Calculated properties

1. VMnMg2O6 [P1, no. 1]: r²SCAN+U and HSE06 (remark: signs depend on the cell's orientation) d21 -3.1 pC/N, d22 3.9 pC/N, d23 -1.4 pC/N, d24 -19.4 pC/N, d25 -2.4 pC/N, d26 -0.1 pC/N
2. NiGeO2 [P1]: r²SCAN+U and HSE06 (remark: signs depend on the cell's orientation) d31 -6.7 pC/N, d32 -12.1 pC/N, d33 -38.6 pC/N, d34 20.5 pC/N, d35 -68.0 pC/N, d36 31.0 pC/N
3. SnHfO4 [I-4m2, no. 119]: r2SCAN meta-GGA (remark: signs depend on the cell's orientation) d15 1.9 pC/N, d31 -1.1 pC/N
4. ZnCu2GeTeS3 [Cm, no. 8]: r2SCAN meta-GGA (remark: signs depend on the cell's orientation) d11 0.6 pC/N, d12 0.2 pC/N, d13 -0.8 pC/N, d15 0.8 pC/N, d24 0.9 pC/N, d26 0.0 pC/N
5. PtZnTeO6 [P42nm, no. 102]: r2SCAN meta-GGA (remark: signs depend on the cell's orientation) d15 2.3 pC/N, d31 0.2 pC/N, d33 -0.4 pC/N
6. Ti3GeO8 [C222, no. 21]: r2SCAN meta-GGA (remark: signs depend on the cell's orientation) d14 0.3 pC/N, d25 5.4 pC/N, d36 3.2 pC/N
7. Cu2CdGeS4 [I-42m]: r2SCAN meta-GGA (remark: signs depend on the cell's orientation) d14 -6.7 pC/N, d36 -3.4 pC/N
8. half-Heusler RhHfSb: r2SCAN meta-GGA (remark: signs depend on the cell's orientation) d14 -3.1 pC/N
9. Cu2AgAsS4 [I-42m, no. 121]: r2SCAN meta-GGA (remark: signs depend on the cell's orientation) d14 -7.2 pC/N, d36 -2.2 pC/N
10. InP3O9 [Cc]: r2SCAN meta-GGA (remark: signs depend on the cell's orientation) d11 0.5 pC/N, d12 0.7 pC/N, d13 1.4 pC/N, d15 1.9 pC/N, d24 -4.4 pC/N, d26 -0.8 pC/N
11. EuB4O7 [Pmn21, no. 31]: r²SCAN and HSE06 (remark: signs depend on the cell's orientation) d15 -2.6 pC/N, d24 -0.9 pC/N, d31 -2.0 pC/N, d32 -1.2 pC/N, d33 0.4 pC/N
12. Pb2Sb2O7 [Ima2, no. 46]: r2SCAN meta-GGA (remark: signs depend on the cell's orientation) d15 3.8 pC/N, d24 3.8 pC/N, d31 0.9 pC/N, d32 1.6 pC/N, d33 -0.4 pC/N
13. KSb4F13 [I-4, no. 82]: r2SCAN meta-GGA (remark: signs depend on the cell's orientation) d14 -14.0 pC/N, d15 -27.3 pC/N, d31 -17.0 pC/N, d36 33.4 pC/N
14. NdP3O9·3H2O [P-6, no. 174]: r2SCAN meta-GGA (remark: signs depend on the cell's orientation) d11 -3.0 pC/N, d22 1.5 pC/N
15. zinc blende InP: r²SCAN+rVV10 and r²SCAN (remark: signs depend on the cell's orientation) d14 0.8 pC/N; vs experiment: InP (zincblende, F-43m): piezoelectric coefficient d14 = 0.87 pC/N (300 K, magnitude only, sign undetermined; converted from measured e14 using c44; Cr-doped n-type, ultrasonic attenuation)
16. LaAl3(BO3)4 [R32]: r2SCAN meta-GGA (remark: signs depend on the cell's orientation) d11 5.9 pC/N, d14 -7.3 pC/N
17. YScGe2O7 [C2]: r2SCAN meta-GGA (remark: signs depend on the cell's orientation) d34 -52.0 pC/N, d36 37.7 pC/N
18. MnZn2Te3 [Cc, no. 9]: r²SCAN+rVV10 and PBEsol+U (remark: signs depend on the cell's orientation) d31 0.3 pC/N, d32 0.3 pC/N, d33 -0.7 pC/N, d35 0.2 pC/N
19. Ge2Ta2O12S [Cc, no. 9]: r2SCAN meta-GGA (remark: signs depend on the cell's orientation) d11 4.2 pC/N, d12 0.0 pC/N, d13 -5.1 pC/N, d15 -1.7 pC/N, d24 8.8 pC/N, d26 5.2 pC/N
20. BiYSe3 [R3m, no. 160]: r²SCAN+rVV10 and r²SCAN (remark: signs depend on the cell's orientation) d15 10.5 pC/N, d22 9.0 pC/N, d31 1.9 pC/N, d33 12.5 pC/N
21. WZrMgO6 [P42nm, no. 102]: r2SCAN meta-GGA (remark: signs depend on the cell's orientation) d15 -3.7 pC/N, d31 -0.2 pC/N, d33 -0.6 pC/N
22. ZnSiAsP [Cc, no. 9]: r2SCAN meta-GGA (remark: signs depend on the cell's orientation) d31 1.0 pC/N, d32 -0.9 pC/N, d33 0.0 pC/N, d35 -0.2 pC/N
23. ZnCr2O7 [P21]: r2SCAN meta-GGA (remark: signs depend on the cell's orientation) d14 0.6 pC/N, d16 -1.6 pC/N, d21 -5.7 pC/N, d22 15.7 pC/N, d23 2.1 pC/N, d25 -2.1 pC/N
24. MgZn3S4 [Pm]: r2SCAN meta-GGA (remark: signs depend on the cell's orientation) d11 -3.4 pC/N, d12 1.8 pC/N, d13 2.1 pC/N, d15 0.0 pC/N, d24 3.4 pC/N, d26 5.8 pC/N